First-principles data

At the transition-state theory on RPBE with r2SCAN+rVV10's prefactor level, Ni/Au(111) (single adatom) (remark: the same calculation in r2SCAN+rVV10 missed its lab check on barriers; the prefactor is assumed, and may be tenfold off) shows a surface exchange rate per path for the adatom at 25 °C of 9300 s⁻¹, a surface exchange rate per path for the adatom at 100 °C of 480000 s⁻¹, a surface exchange rate per path for the adatom at 250 °C of 4.3e+07 s⁻¹ and a surface exchange rate per path for the adatom at 400 °C of 5.3e+08 s⁻¹.
According to transition-state theory on r2SCAN+rVV10 with PBEsol's prefactor, In/Mo(100) (single adatom) (remark: this method missed its lab check on barriers; the slab's magnetism may be an artefact; the prefactor is assumed, and may be tenfold off) has a surface exchange rate per path for the adatom at 25 °C of 7.3e-11 s⁻¹, a surface exchange rate per path for the adatom at 100 °C of 2.6e-06 s⁻¹, a surface exchange rate per path for the adatom at 250 °C of 0.42 s⁻¹ and a surface exchange rate per path for the adatom at 400 °C of 320 s⁻¹.
At the transition-state theory on PBEsol with r2SCAN+rVV10's prefactor level, a single Ti adatom on Ag(110) (remark: the same calculation in r2SCAN+rVV10 missed its lab check on barriers; the adatom is metastable, as it's lower once it enters or rearranges the surface; the prefactor is assumed, and may be tenfold off) shows a surface exchange rate per path for the adatom at 25 °C of 1.1e+09 s⁻¹, a surface exchange rate per path for the adatom at 100 °C of 5.7e+09 s⁻¹, a surface exchange rate per path for the adatom at 250 °C of 3.9e+10 s⁻¹ and a surface exchange rate per path for the adatom at 400 °C of 1.1e+11 s⁻¹.
According to transition-state theory on RPBE with r2SCAN+rVV10's prefactor, a single Ir adatom on Cu(110) with both in-plane lattice constants reduced by 3% (remark: not checked against measurements; the adatom is metastable, as it's lower once it enters or rearranges the surface; the adatom is partly embedded, or the surface buckles under it; the prefactor is assumed, and may be tenfold off) has a surface exchange rate per path for the adatom at 25 °C of 2e+11 s⁻¹.
At the transition-state theory on PBEsol with r2SCAN+rVV10's prefactor level, Hf/Al(100) (single adatom) (remark: the same calculation in r2SCAN+rVV10 missed its lab check on barriers; the prefactor is assumed, and may be tenfold off; only a scale, as the barrier is under 3 kT) shows a surface exchange rate per path for the adatom at 400 °C of 1.5e+11 s⁻¹.
According to transition-state theory on RPBE, the Ru monomer on Ta(110) with a quarter of the first-layer atoms replaced by Mg (remark: not checked against measurements; the adatom is metastable, as it's lower once it enters or rearranges the surface; the added element's arrangement is assumed; the prefactor is assumed, and may be tenfold off) has a surface exchange rate per path for the adatom at 25 °C of 0.00033 s⁻¹, a surface exchange rate per path for the adatom at 100 °C of 0.77 s⁻¹, a surface exchange rate per path for the adatom at 250 °C of 5800 s⁻¹ and a surface exchange rate per path for the adatom at 400 °C of 870000 s⁻¹.
According to transition-state theory on r2SCAN+rVV10, the Cu monomer on W(110) with a quarter of the first-layer atoms replaced by Zn (remark: not checked against measurements; the added element's arrangement is assumed; the prefactor is assumed, and may be tenfold off) has a surface exchange rate per path for the adatom at 25 °C of 15 s⁻¹, a surface exchange rate per path for the adatom at 100 °C of 4100 s⁻¹, a surface exchange rate per path for the adatom at 250 °C of 2.6e+06 s⁻¹ and a surface exchange rate per path for the adatom at 400 °C of 1e+08 s⁻¹.
According to transition-state theory on r2SCAN+rVV10, a single Ge adatom on Rh(100) (remark: this method missed its lab check on barriers; the program warned about an electronic state; the prefactor is assumed, and may be tenfold off) has a surface exchange rate per path for the adatom at 25 °C of 2.3e-09 s⁻¹, a surface exchange rate per path for the adatom at 100 °C of 4.5e-05 s⁻¹, a surface exchange rate per path for the adatom at 250 °C of 3.4 s⁻¹ and a surface exchange rate per path for the adatom at 400 °C of 1700 s⁻¹.
At the transition-state theory on r2SCAN+rVV10 with RPBE's prefactor level, Si/Fe(100) (single adatom) (remark: this method missed its lab check on barriers; the prefactor is assumed, and may be tenfold off) shows a surface exchange rate per path for the adatom at 25 °C of 1.5e-07 s⁻¹, a surface exchange rate per path for the adatom at 100 °C of 0.0013 s⁻¹, a surface exchange rate per path for the adatom at 250 °C of 40 s⁻¹ and a surface exchange rate per path for the adatom at 400 °C of 12000 s⁻¹.
At the transition-state theory on PBEsol level, an individual Cu adatom on top of the second pseudomorphic Cu layer on Pt(111) (remark: not checked against measurements; it's partly embedded in the top layer; the added element's arrangement is assumed; the prefactor is assumed, and may be tenfold off) shows a surface exchange rate per path for the adatom at 25 °C of 5.8e+10 s⁻¹ and a surface exchange rate per path for the adatom at 100 °C of 1.4e+11 s⁻¹.
According to transition-state theory on PBEsol, an individual Ir adatom on Ti(0001) at +3% (tensile) in-plane biaxial strain (remark: not checked against measurements; the prefactor is assumed, and may be tenfold off) has a surface exchange rate per path for the adatom at 25 °C of 0.00085 s⁻¹.